Computed values

Compound  Symmetry  System  Theory  Work function [eV]
(331) Mg2RhAg surface  Fm-3m  -  PBEsol  4.00
(110) YMg2Si2 surface  P4/mmm  -  r²SCAN  3.86
(110) Li2PdGa surface  F-43m  -  r²SCAN  3.77
(101) MnB4 surface  Pnnm  -  r²SCAN  4.93
(2-1-16) La9BiP6S2 surface  R-3  -  r²SCAN  3.01
(120) NiGe4As2 surface  Pnma  no spin  r²SCAN  4.70
La3RuN5  I4/mcm  (100) surface  r2SCAN+rVV10  1.46
(01-12) MnFeRu2Ga2 surface  P-3m1  -  r²SCAN  4.68